{"formula": "ordered In0.5Ga0.5Sn", "sg": "P4/mmm, no. 123", "xc": "optPBE-vdW", "DOS within ~0.2 eV of EF [states/eV per atom]": 0.491, "⟨vF⟩ [10⁵ m/s]": 11.31}
{"formula": "AgAu3Mg2Y2", "sg": "I4mm, no. 107", "xc": "HSE06", "DOS within ~0.2 eV of EF [states/eV per atom]": 0.468}
{"formula": "As2InP2Sb3", "sg": "Cm, no. 8", "xc": "r2SCAN", "remark": "doubtful: it relaxed to a cell whose proportions differ from the given one's by over 8%", "atomic volume [Å³ per atom]": 29}
{"formula": "Sn2PbGeSe8", "sg": "P2/m", "case": "+4.5% shear strain between [100] and [010]", "xc": "LDA", "DOS within ~0.4 eV of EF [states/eV per atom]": 0.560}